{"compound": "Cd₂SeTe (001) covered by Al", "method": "r²SCAN with HSE06 band edges", "remark": "this method failed a lab check: a barrier's change between two contacts on one III–V crystal; this method failed a lab check: a barrier's change between two nitrides or other such compounds on Si or Ge", "Schottky barrier to the conduction band [eV]": -0.0913, "Schottky barrier to the valence band [eV]": 1.19}